{"formula": "amorphous WO₃ surface (4.1 OH nm⁻²) representing the native oxide on W compared with the amorphous SiO₂ surface (4.1 OH nm⁻²)", "case": "initial uptake of tricarbonyl(trimethylenemethane)ruthenium after the inhibitor trimethoxy(propyl)silane (100 Pa; a layer with a one-molecule gap in each cell wherever it stays), precursor partial pressure 10 Pa", "xc": "transition-state theory on r2SCAN+rVV10 (no better than guessing on published processes)", "remark": "this method missed its lab check on sticking probabilities; first steps on ideal surfaces, not a film's selectivity; one patch of a glass that a learned potential made; the limits are for a further step that takes 1 s or no time; the reference surface relaxed to a lower form; the slab has a lower form; this approach missed its lab check on selectivity; uptake on oxidised W is rough", "lower limit of log10 of the uptake rate on oxidised W over that on SiO₂ at 150 °C": -4.4, "lower limit of log10 of the uptake rate on oxidised W over that on SiO₂ at 250 °C": -5.9, "lower limit of log10 of the uptake rate on oxidised W over that on SiO₂ at 350 °C": -6.9, "upper bound on log10(r_ox-W/r_SiO₂) at 150 °C": 1.0, "upper bound on log10(r_ox-W/r_SiO₂) at 250 °C": 2.4, "upper bound on log10(r_ox-W/r_SiO₂) at 350 °C": 4.2}